Crystal  Case  Theory  Result
L12 Al3Sc Σ5 (210)[001] STGB containing Al substituted for Sc  number of solute atoms per unit GB area = 2.68 nm⁻²  r2SCAN meta-GGA  shortest Al-Al distance 2.58 Å; shortest Al-Sc distance 2.92 Å; expansion normal to the boundary, relative to the clean one -0.01 Å
D023 zirconium trialuminide  -  rev-vdW-DF2  shortest Al-Al distance 2.834 Å; shortest Al-Zr distance 2.836 Å